First-principles data

Compound & Symmetry & Case & Method & Remark & Result \\
\hline
InAl3N4 & Cm & (010) surface, 8.0 Å film & r²SCAN & - & ionisation energy 5.62 eV \\
monoclinic zirconium hafnium nitride ZrHf$_{3}$N$_{4}$ & C2/m & - & PBE & - & density of states within about 0.4 eV of the Fermi energy 0.301 states/eV per atom \\
(110) zinc-blende gallium bismuthide surface & F$\bar{4}$3m & 11.2 Å film & vdW-DF-cx & - & γ$_{surf}$ 0.49 J/m^2 \\
trigonal rhenium tungsten molybdenum oxide ReWMoO$_{9}$ & P3m1 & - & r2SCAN+rVV10 & - & cell volume per atom 13.5 Å³ per atom \\
TaMoSSe3 & P3m1 & neutral H interstitial, 24-atom cell, from the pure elements & PBE+D3(BJ) & - & E$_{form}$ -0.75 eV \\
monoclinic manganese palladium telluride Mn$_{3}$PdTe$_{4}$ & C2/m & Cd atom occupying a Mn lattice site (next to 2 Mn and 6 Te), 1 in 12 & HSE06 & - & net spin magnetization integrated over the cell 19.01 Bohr magnetons; maximum local spin moment 4.411 Bohr magnetons \\
tetragonal LiScO$_{2}$ (lithium scandate) & P4$_{1}$2$_{1}$2 & - & LDA & doubtful: it includes the strain energy of another functional's geometry & enthalpy of formation -3.14 eV per atom \\
(100) monoclinic Al-Cu compound Al$_{2}$Cu surface & C2/m & 6.7 Å film & PBEsol+D3 & - & work function 4.29 eV \\